At the r2SCAN meta-GGA level, hexagonal Al9Ga3SrO19 (P63/mmc, #194) shows an average Sr Bader charge of 1.64 e, an average Ga Bader charge of 1.95 e, an average Al Bader charge of 2.59 e and an average O Bader charge of -1.62 e. At the r2SCAN meta-GGA level, orthorhombic Zn6Ag5Pt (Immm, #71) shows a volume of 15.3 Å³/atom.